{"formula": "one Mo atom on free-standing nanoporous graphene with a pore made by removing one carbon hexagon, its 6 rim atoms replaced by O", "case": "as adsorbed", "xc": "r2SCAN+rVV10", "Bader charge of Mo [e]": 0.11, "Hirshfeld moment of Mo [μB]": 5.70, "net spin moment [μB]": 6, "shortest Mo-O distance [Å]": 3.34}
{"formula": "additional molybdenum atom in the amorphous TaN matrix", "case": "seeded in the largest open-volume sites and relaxed, site-averaged", "xc": "r2SCAN", "remark": "a learned potential made the glass", "Bader charge of Mo (at the easiest hop's saddle) [e]": 0.67, "Bader volume of Mo (at the easiest hop's saddle) [Å³]": 15.1, "magnetic moment of Mo (at the easiest hop's saddle) [μB]": 0.1, "distance from Mo to its nearest atom (at the easiest hop's saddle) [Å]": 2.05}
{"formula": "Mo(110)-(2×1) with 0.5 ML of O in threefold hollow sites", "case": "surface Mo atom (bonded to O and 10 Mo, and to O and C of the adsorbate; 1.1 Å below the adsorbate-free surface's top heavy atom) beside reacted tricarbonyl(2,3-dimethylbutadiene)ruthenium (split into C8H10O2Ru (on Mo and O) and CO (on Mo)), adsorbed at a surface density of 0.89 × 10¹⁴ per cm²", "xc": "r2SCAN on r2SCAN+rVV10 geometries", "remark": "other products may be lower", "Bader charge of Mo (ground state) [e]": 0.60, "Bader charge of Mo (with the core hole, counting its charge) [e]": 0.15}
{"formula": "Mo/GaSe monolayer with one upper-face Se monovacancy (one Mo atom, no substrate)", "case": "adsorption from the upper side, relaxed", "xc": "r2SCAN+rVV10", "Bader charge of Mo [e]": 0.43, "Hirshfeld moment of Mo [μB]": 3.39, "net spin moment [μB]": 4, "shortest Mo-Ga distance [Å]": 2.54, "shortest Mo-Se distance [Å]": 2.85}
{"formula": "adsorbate-free Ru (0001) facet", "case": "Mo atom (bonded to 2 O and 2 Cl, and to Ru of the surface) of intact adsorbed MoO2Cl2, adsorbed at a surface density of 0.99 × 10¹⁴ per cm²", "xc": "r2SCAN on r2SCAN+rVV10 geometries", "remark": "partly dissociated, with a bond stretched by over 18%; at best metastable, as a reacted form is lower", "Bader charge of Mo (ground state) [e]": 1.73, "Bader charge of Mo (with the core hole, counting its charge) [e]": 1.32, "adsorbate's gain of Bader electrons with the core hole (which overstates the charge transfer)": 1.16}
{"formula": "RuTi", "sg": "Pm-3m", "case": "Mo migration by the vacancy mechanism, on Ru's site, paired with a vacancy of Ru", "xc": "r2SCAN", "Bader charge of Mo (in the lowest state) [e]": -0.84, "magnetic moment of Mo (in the lowest state) [μB]": 0.0, "relaxation volume (in the lowest state) [Å³]": -1.5, "shortest Mo-Ti distance (in the lowest state) [Å]": 2.64, "shortest Mo-Ru distance (in the lowest state) [Å]": 3.09}
{"formula": "clean (001) face of HfO2 in the monoclinic phase", "case": "Mo atom (bonded to 2 O and 2 Cl, and to 2 O of the surface) of intact adsorbed MoO2Cl2, adsorbed at a surface density of 0.95 × 10¹⁴ per cm²", "xc": "r2SCAN on r2SCAN+rVV10 geometries", "remark": "the surface is metastable, as it has a lower form; partly dissociated, with a bond stretched by over 18%; at best metastable, as a reacted form is lower; a bond of the surface opens; less sure, as electrons probably drifted into a level that the hole pulls down", "Bader charge of Mo (with the core hole, counting its charge) [e]": 2.34, "adsorbate's gain of Bader electrons with the core hole (which overstates the charge transfer)": 0.48}
{"formula": "one Mo atom on free-standing monolayer 1T-HfSe2 with two Se vacancies, one in each face and as close as they can be", "case": "where it lands", "xc": "r2SCAN+rVV10", "Bader charge of Mo [e]": -0.06, "Hirshfeld moment of Mo [μB]": 0.57, "net spin moment [μB]": 0, "shortest Mo-Hf distance [Å]": 2.56, "shortest Mo-Se distance [Å]": 2.60}
{"formula": "TiN(111), with a full layer of O in the places of the next N, and H on one O in three", "case": "Mo atom (in C8H27MoN4; bonded to 4 N, and to O of the surface) of reacted Mo(NMe2)4 (turned into C8H27MoN4 (with H3 from the slab, on O)), coverage 1.08 per nm²", "xc": "r2SCAN on r2SCAN+rVV10 geometries", "remark": "an idealized termination; other products may be lower", "Bader charge of Mo (ground state) [e]": 1.63, "Bader charge of Mo (with the core hole, counting its charge) [e]": 1.30, "adsorbate's gain of Bader electrons with the core hole (which overstates the charge transfer)": 1.09}
{"formula": "additional molybdenum atom in the amorphous SiO2 matrix", "case": "charge state +1, ground-state site in each structural model, averaged over models", "xc": "r2SCAN", "remark": "a learned potential made the glass", "Bader charge of Mo [e]": 1.14, "net spin moment [μB]": 4}
{"formula": "ditantalum nitride (Ta2N)", "sg": "P-31m", "case": "vacancy-assisted Mo migration, occupying the Ta lattice site, associated with a missing Ta atom", "xc": "r2SCAN", "Bader charge of Mo (in the lowest state) [e]": 0.38, "magnetic moment of Mo (in the lowest state) [μB]": 0.0, "relaxation volume (in the lowest state) [Å³]": -5.7, "shortest Mo-N distance (in the lowest state) [Å]": 2.11}
{"formula": "an extra Mo atom in amorphous In2O3", "case": "charge +6, mean over cells", "xc": "r2SCAN", "remark": "a learned potential made the glass; a saddle is unconfirmed", "Bader charge of Mo (at the transition state of migration) [e]": 2.72, "net spin moment (at the transition state of migration) [μB]": 0, "distance from Mo to its nearest atom (at the transition state of migration) [Å]": 1.76, "strain energy of the glass (at the transition state of migration) [eV]": 13.48}